Computed values

rhombohedral MgCaLi2Cl6 (R3, rhombohedral), substitutional Sb impurity at the Mg site, 1 in 4 by DSH (remark: doubtful) → calculated largest spacing between adjacent energy levels near the Fermi level 3.921 eV
orthorhombic Ir5Ta (100) surface (Cmmm, orthorhombic), 3.9 Å film by HSE06 (remark: doubtful: it includes the strain energy of another functional's geometry) → surface energy per unit area 3.5 J/m2
tetragonal ZnRuZr2 (P4/mmm, tetragonal) by PBEsol (remark: without LO-TO splitting) → highest Γ-point phonon frequency 227 cm-1
triclinic GaBiSe3 (P-1, triclinic), neutral F at an interstitial site, 30-atom cell, from the pure elements by LDA (remark: doubtful: it includes the strain energy of another functional's geometry) → E_form -2.5 eV
tetragonal ZnAgMn (100) surface (P4/nmm, tetragonal), 6.9 Å film by LDA (remark: doubtful) → net spin moment 0.3 Bohr magnetons per atom
Pt4Ag (C2/m), (001) surface, 12.0 Å film by PBEsol → electron work function 5.8 eV
monoclinic Ga2MnO4 (010) surface (C2/m, monoclinic), 4.5 Å film by PBEsol (remark: not the ground state) → surface energy per unit area 1.3 J/m2
monoclinic Sc3La3As2S (Cm, monoclinic) by SevenNet-l3i5 (machine-learned potential) → E_f -1.1 eV per atom
tetragonal Au4Pd3Y (100) surface (I4/mmm, tetragonal), 4.1 Å film by r²SCAN → electron work function 4.6 eV
MnFe2Co2 (P3m1) by PBEsol → E_f 0.0 eV per atom
cubic Fe4ZnMnO8 (F-43m, cubic), neutral F at an interstitial site, 28-atom cell, from the pure elements by PBEsol → E_form -0.6 eV
Sr2As3P3 (Cm) by MACE-MPA-0 (machine-learned potential) → polycrystalline transverse sound velocity 2.404 km/s, Debye characteristic temperature from elastic data 276.9 K
cubic PdRhScMg (F-43m, cubic) by PBEsol → lowest optical phonon frequency at Γ (imaginary shown as negative) 140.2 cm-1
trigonal In2AgSc3 (10-10) surface (P-3m1, trigonal), 8.5 Å film by BEEF-vdW (remark: doubtful: it includes the strain energy of another functional's geometry) → surface energy per unit area 1.2 J/m2
Zr2MoAu (P4/mmm) by PBEsol → E_f -0.4 eV per atom
tetragonal Pd3Te (110) surface (I-4, tetragonal), 14.4 Å film by rev-vdW-DF2 → electron work function 4.8 eV
monoclinic Ta2Hf2Se7Te (Pm, monoclinic), neutral vacant Ta site (site 2 of 2), 24-atom cell by HSE06+D3(BJ) → density of states within about 0.4 eV of the Fermi energy 0.236 states/eV per atom
rhombohedral Ni3Co (R-3m, rhombohedral) by r²SCAN → lowest optical phonon frequency at Γ (imaginary shown as negative) 106.4 cm-1
TaVGe (P4/nmm) by PBEsol → density of states within about 0.4 eV of the Fermi energy 0.580 states/eV per atom
orthorhombic Ag3AuLa3 (Imm2, orthorhombic) by PBEsol → density of states within about 0.2 eV of the Fermi energy 0.905 states/eV per atom, G_Hill 17.59 GPa, E_Hill 47.60 GPa, ν (Hill average) 0.353, longitudinal wave velocity of the polycrystalline aggregate 2.981 km/s, polycrystalline transverse sound velocity 1.422 km/s
tetragonal Mo4VTa5 (110) surface (P4/mmm, tetragonal), 4.5 Å film by MACE-MPA-0 (machine-learned potential) → surface energy per unit area 2.4 J/m2
Ti2TaCo3 (P4/mmm) by r2SCAN+rVV10 → E_f -0.2 eV per atom
rhombohedral Ni4PdCo2 (R3m, rhombohedral) by EAM (force field) → lowest optical phonon frequency at Γ (imaginary shown as negative) 52.22 cm-1
FeCoPt2 (Cm) by r²SCAN → net spin moment 1.5 Bohr magnetons per atom
orthorhombic ZnMg3O4 (100) surface (Imm2, orthorhombic), 5.2 Å film by r2SCAN+D3(BJ) → E_vac − E_VBM 5.3 eV
tetragonal VTa8 (100) surface (I4/mmm, tetragonal), 9.7 Å film by PBEsol → surface energy per unit area 2.7 J/m2
hexagonal Al2Ti6P (P-62m, hexagonal), neutral vacant Ti site (13-fold site), 54-atom cell by optB86b-vdW → density of states within about 0.4 eV of the Fermi energy 1.028 states/eV per atom
FeIrPt6 (I4/mmm), (100) surface, 5.8 Å film by PBEsol → electron work function 5.6 eV
orthorhombic AlNi4Ge (Pmc2_1, orthorhombic), substitutional Tl impurity at the Al site, 1 in 4 by HSE06 → density of states within about 0.4 eV of the Fermi energy 0.293 states/eV per atom
ZnN6 (C2) by HSE06 → unit-cell edge length a 11.16 Å, cell length b 5.780 Å, lattice constant c 7.284 Å
tetragonal Nb5Se4 (001) surface (I4/m, tetragonal), 5.1 Å film by HSE06 → electron work function 3.8 eV
rhombohedral Al2Cu4AgNi (11-20) surface (R3m, rhombohedral), 10.3 Å film by r2SCAN+rVV10 → electron work function 4.8 eV